DFT results

La2AsSe in I41/amd
functional: r²SCAN
density of states within about 0.4 eV of the Fermi energy: 0.416 states/eV per atom

Nb₅Cu₄Si₄ in No. 87, silver on the copper site (AgCu), 1 of 12 replaced
functional: r2SCAN+SOC
density of states within about 0.4 eV of the Fermi energy: 0.319 states/eV per atom

Ca₃AuIn₃Ge₂ in No. 157, neutral hydrogen interstitial (Hᵢ), 27 atoms/cell
functional: r²SCAN
density of states within about 0.4 eV of the Fermi energy: 0.212 states/eV per atom

Hf₈Ga₂C₃N₃ in No. 164, neutral hafnium vacancy (VHf) (next to 3 N), 48 atoms/cell
functional: BLYP
density of states within about 0.4 eV of the Fermi energy: 0.261 states/eV per atom

L12 AuCu₃
functional: PBEsol
density of states within about 0.4 eV of the Fermi energy: 0.284 states/eV per atom

AgCu₂MnSe₄ in No. 121, sulfur on the selenium site (SSe), dopant: S, 6.25%
functional: SOGGA
density of states within about 0.4 eV of the Fermi energy: 0.519 states/eV per atom
spin polarisation in the vicinity of the Fermi level: 46.11 %
total spin magnetic moment of the cell: 8.223 μB
maximum local spin moment: 2.679 μB

BaIr₂PdGa₄ in No. 166, neutral palladium vacancy (VPd), 32 atoms/cell
functional: LDA
density of states within about 0.4 eV of the Fermi energy: 0.406 states/eV per atom

CrPd6Zn in Pmmm
functional: HSE06
density of states within about 0.4 eV of the Fermi energy: 0.542 states/eV per atom
spin polarisation in the vicinity of the Fermi level: -29.07 %
maximum local spin moment: 3.667 μB